Ag(BF$_4$)$_2$ (space group C2/m, no. 12) / HSE06 / calculated energy band gap of an isolated layer 3.02 eV
Nd$_2$(C$_3$H$_2$O$_6$)$_3$·6H$_2$O (space group R32, no. 155) / HSE06 (remark: 4f levels left out) / calculated energy band gap of an isolated layer 5.90 eV
AgAlP2Se6 (space group C2) / HSE06 / calculated energy band gap of an isolated layer 2.49 eV
Li$_2$Cu$_2$PaTe$_4$ (space group C2/m, no. 12) / r2SCAN+rVV10 / calculated energy band gap of an isolated layer 0.49 eV / calculated minimum direct band gap of the monolayer 0.52 eV / calculated monolayer bandgap with SOC 0.46 eV
OsOBr$_2$ (space group Immm, no. 71) / HSE06 / calculated energy band gap of an isolated layer 1.77 eV
MgCo$_5$MnO$_{12}$ (space group P1, no. 1) / r2SCAN+U+rVV10 / calculated energy band gap of an isolated layer 1.42 eV
ScPSe2S2 (space group P-1) / r2SCAN+rVV10 / calculated energy band gap of an isolated layer 1.72 eV / calculated minimum direct band gap of the monolayer 1.73 eV
LiUBr$_4$ (space group C2/m, no. 12) / HSE06 / calculated energy band gap of an isolated layer 2.43 eV
WTe$_2$ (space group P$\bar{6}$m2, no. 187) / HSE06 / calculated energy band gap of an isolated layer 1.48 eV
MnRhSe$_2$ (space group Pmm2, no. 25) / r2SCAN+rVV10 / calculated energy band gap of an isolated layer 0.00 eV
Li2UI6 (space group P-31c) / HSE06 / calculated energy band gap of an isolated layer 2.71 eV
NiPd3Te8 (space group C2/m) / r2SCAN+rVV10 / calculated energy band gap of an isolated layer 0.07 eV / calculated minimum direct band gap of the monolayer 0.72 eV / calculated monolayer bandgap with SOC 0.00 eV
Sr$_2$TeAt$_2$ (space group P$\bar{3}$m1, no. 164) / HSE06 / calculated energy band gap of an isolated layer 3.51 eV
La(NO3)3 (space group P21/c) / HSE06 / calculated energy band gap of an isolated layer 5.37 eV
ordered ScI$_{0.5}$Br$_{1.5}$ (space group C2/m, no. 12) / HSE06 / calculated energy band gap of an isolated layer 0.72 eV
MnW$_2$Cl$_{10}$ (space group C2/c, no. 15) / HSE06 / calculated energy band gap of an isolated layer 0.75 eV
CrOCl (space group Pmmn, no. 59) / r2SCAN+U+rVV10 / calculated energy band gap of an isolated layer 1.98 eV / calculated lowest spin-allowed direct gap of the isolated layer 2.14 eV
MoO2(TeO3) (space group P21/c) / HSE06 / calculated energy band gap of an isolated layer 3.89 eV
GaSe (space group C2/m) / HSE06 / calculated energy band gap of an isolated layer 2.46 eV
ZrGeTe3Se (space group Cmc21) / HSE06 / calculated energy band gap of an isolated layer 1.14 eV
LiClO$_2$ (space group P4$_2$/ncm, no. 138) / HSE06 / calculated energy band gap of an isolated layer 5.34 eV
Bi2MgS4 (space group R-3m) / r2SCAN+rVV10 / calculated energy band gap of an isolated layer 1.84 eV / calculated minimum direct band gap of the monolayer 2.07 eV / calculated monolayer bandgap with SOC 1.21 eV
InGaF4 (space group C2/c) / HSE06 / calculated energy band gap of an isolated layer 4.44 eV
TeO2 (space group Pbca) / HSE06 / calculated energy band gap of an isolated layer 3.79 eV
GaAlS$_3$ (space group C2/m, no. 12) / HSE06 / calculated energy band gap of an isolated layer 3.18 eV
La2GeI2 (space group R-3m) / HSE06 / calculated energy band gap of an isolated layer 0.73 eV
GeVTe$_4$ (space group Cmc2$_1$, no. 36) / HSE06 / calculated energy band gap of an isolated layer 0.82 eV
Bi(HSeO$_3$)(SeO$_3$) (space group Cmc2$_1$, no. 36) / HSE06 / calculated energy band gap of an isolated layer 5.18 eV
TaNiSe5 (space group Cmcm) / r2SCAN+rVV10 / calculated energy band gap of an isolated layer 0.00 eV
HfTeSe (space group C2/m) / HSE06 / calculated energy band gap of an isolated layer 0.49 eV
AuSnPSe$_3$ (space group P$\bar{1}$, no. 2) / HSE06 / calculated energy band gap of an isolated layer 1.59 eV
CrPuO$_6$ (space group C2, no. 5) / HSE06 / calculated energy band gap of an isolated layer 3.33 eV